Computed values

Crystal; Space group; Case; Method; Remark; Result
the aqueous cleavage of the Si-Si bond of SiH-Si at a corner of a ten-atom cage cut from silicon and capped with H, as on a (111) face (a cluster model of silicon) by F⁻; -; 3 further explicit waters, etchant at 1 mol/L, associative path; ωB97M-V/C-PCM//B3LYP-D4; this method missed its lab check; "ΔG‡ at 25 °C (maximum rise in G from the reactants or any prior minimum) 99.4 kJ/mol; common logarithm of the transition-state theory (TST) rate per bond per second in 1 molar etchant at 25 °C -4.6"
gas-phase dissociative electron attachment e⁻ + PhOMe → C7H7O⁻ (SMILES [CH2]Oc1ccccc1) + H; -; parent molecule: anisole; r2SCAN-D4//ωB97X-D3(BJ); not checked against measurements; thermodynamic energy threshold E_thr at 0 K 3.48 eV
Si42C10O64 model of amorphous silicon oxycarbide containing 9 at.% carbon and no hydrogen; -; one triplet O2 molecule; transition-state theory on r2SCAN on r2SCAN+rVV10 geometries; "not checked against measurements; the glass is a bond-switching model; the search can miss sites where the gas takes an electron or reacts; uncertain by an order of magnitude or more; a real film may be far more permeable; in some cells the barrier is only a lower bound for its path"; "median log10 gas permeability over 5 cells (mol·m⁻¹·s⁻¹·Pa⁻¹, dilute limit, 25 °C) -25.0; median log10 gas permeability over 5 cells (mol·m⁻¹·s⁻¹·Pa⁻¹, dilute limit, 200 °C) -21.3; median log10 gas permeability over 5 cells (mol·m⁻¹·s⁻¹·Pa⁻¹, dilute limit, 400 °C) -19.4; median log10 gas permeability over 5 cells (mol·m⁻¹·s⁻¹·Pa⁻¹, dilute limit, 900 °C) -17.3"
the reaction CH2NH2* → CHNH2* + H* on Si/Ti-terminated C54-TiSi2(131) (axes a < b < c); -; -; harmonic transition-state theory on RPBE//rev-vdW-DF2; -; "log10 of the rate constant of the forward reaction in s⁻¹ at 200 °C 3.5; log10 of the rate constant of the forward reaction in s⁻¹ at 300 °C 5.1; log10 of the rate constant of the forward reaction in s⁻¹ at 400 °C 6.3; log10 of the site-normalized backward rate constant in s⁻¹ at unit coverages, 300 °C 6.9"
AlN:Ca,Zr (4.17 and 4.17 cat%, respectively), layered hexagonal structure with the layers fixed flat; -; fully relaxed, single Al44Ca2Zr2N48 SQS; HSE06 on r2SCAN+rVV10 geometries; not checked against measurements; "VBO vs. wurtzite phase, anion-site alignment 0.82 eV; conduction band minimum relative to that of the wurtzite phase, anion-aligned -0.20 eV"
aqueous conversion of [Cu(CH3O3S)(H2O)5]⁺ (octahedral, doublet, ligand bound by 1 sulfuryl O) to [Cu(CH3O3S)(H2O)3]⁺ (square planar, doublet, ligand bound by 1 sulfuryl O); -; "balanced by liquid water; ligand, in any protonation state: methanesulfonate"; r2SCAN-D4/SMD//B3LYP-D4 with no outer waters; not checked against measurements; ΔG° at 25 °C 20.0 kJ/mol
cubic BN; -; Be–C complex (Be_{B}–C_{N}), charge 0, C3v symmetry, atom: the defect's C, with 3 B and 1 Be as neighbours; RPBE at r2SCAN's lattice; -; largest wavenumber from the one-atom partial Hessian (rest of the lattice frozen) 967 1/cm
P21/c monoclinic phase of Hf0.5Zr0.5O2 with Si dopants occupying 6.25% of cation sites; -; polar-phase (111) in-plane lattice, ε∥ = -2%, this phase in its lowest-energy epitaxial orientation, single quasirandom Hf15Zr15Si2O64 supercell; HSE06 on r2SCAN+rVV10 geometries; "not checked against measurements; the monoclinic phase is strongly distorted"; "highest occupied electronic level measured from that of the polar Pca2_1 film, with energies lined up at the anions -0.05 eV; ΔEC relative to the polar Pca21 film (aligned at the anions) -0.03 eV"
gaseous HfF4(NH3); -; name: amminetetrafluorohafnium; r2SCAN-D4//ωB97X-D3(BJ); "not checked against measurements; the ion is at best metastable; a dipole-bound anion wouldn't show in this basis"; AEA (anion consists of loosely bound fragments) -0.31 eV
monoclinic HfO2; P21/c; Si on Hf's site, in its lowest form at each charge; DFT (r2SCAN); not checked against measurements; "relaxation volume (charge state -1, electron reservoir at the VBM) 5.2 Å3; defect relaxation volume in charge state -1 at EF = E_CBM 4.3 Å3"
*Si2H6 → *SiH3SiH2 + *H on Mo(110) predosed with oxygen to 10.7 atoms nm⁻²; -; periodic surface cell of 1.12 square nanometres; RPBE//rev-vdW-DF2; "the layer has a lower arrangement that the search missed; the barrier may be too low, as DFT didn't follow the whole path; any barrier to entering the layer is left out"; saddle-point energy with respect to the gaseous reactant 0.68 eV
diamond cubic Si; Fd-3m; interstitial Rh, net spin 2 μB at charge +1 and 1 μB at charge 0; DD-r2SCAN; such values missed their lab check; "vertical emission energy for radiative capture of an electron by the defect in charge state +1 0.94 eV; E_abs for electron photoemission to the conduction band from q = 0 (vertical) 1.03 eV; vertical emission energy for recombination of a valence band hole with the defect in charge state 0 0.12 eV; Franck-Condon photoionization energy for hole release from charge +1 0.21 eV"